Ca6CuAg5 (Cmmm) / r2SCAN / states at the Fermi level per eV per atom of its element (Ca 3d): 0.89 / states at the Fermi level per eV per atom of its element (Cu 3d): 0.066 / states at the Fermi level per eV per atom of its element (Ag 4d): 0.033
ordered W0.5Mo0.5 (Fd-3m) / r2SCAN / interband ε2 (0.5 eV): 28 / interband ε2 (0.75 eV): 26 / interband ε2 (1 eV): 23 / interband ε2 (1.25 eV): 19 / interband ε2 (1.5 eV): 21 / interband ε2 (2 eV): 27
NaMn(SeO4)2 (C2/m) / HSE06 / calculated band gap: 2.93 eV
Ti3Rh3Ga2 (R3m) / r2SCAN / electrons per atom (filled shells, Ti 3d): 2.9 / band centre from the Fermi level (filled shells, Ti 3d): -2.34 eV / electrons per atom (filled shells, Rh 4d): 8.3 / band centre from the Fermi level (filled shells, Rh 4d): -3.47 eV / electrons per atom (filled shells, Ga 4s): 1.2 / band centre from the Fermi level (filled shells, Ga 4s): -7.74 eV
IrF3 (Fd-3m) / r2SCAN / elastic constant (C11): 67.9 GPa / elastic constant (C12): 24.5 GPa / elastic constant (C44): 27.0 GPa
BaSrAgSn (F-43m) / r2SCAN / nearest neighbours (Ba–Ag): 3.53 Å / nearest neighbours (Sr–Ag): 3.53 Å / nearest neighbours (Sr–Sn): 3.53 Å
Ca2NiP (Amm2) / r2SCAN / electrons per atom (filled shells, Ni 3d): 9.1 / band centre from the Fermi level (filled shells, Ni 3d): -1.79 eV / electrons per atom (filled shells, P 3p): 4.6 / band centre from the Fermi level (filled shells, P 3p): -3.59 eV
Sr3LaTe4 (Cmmm) / r2SCAN+rVV10 (remark: metallic, and in good metals electrons carry most of the heat) / bulk over shear modulus: 1.69 / longitudinal sound speed: 3.77 km/s / transverse sound speed: 2.17 km/s / mean sound speed: 2.41 km/s / Debye temperature: 218 K / minimum lattice thermal conductivity: 0.42 W/(m K)